bare Co(0001), ordered monolayer of the phosphonic acid C10H6F17O3P (R-PO(OH)2 → RPO3H* + ½ H2, R = 1H,1H,2H,2H-perfluorodecyl), 2.72 molecules per nm², 1 per cell; r²SCAN+rVV10 on rev-vdW-DF2 geometries (remark: not checked against measurements; uncertain by about 0.2 μB); change in the ferromagnetic slab's spin moment on coating 0.7 μB per molecule